Crystal	Symmetry	System	Theory	Calculated gap between filled and empty levels [eV]
Ge2Si	No. 164	As replacing Si (AsSi) (next to 3 Ge and 1 Si), 1 in every 12 substituted	DFT-LDA	0.000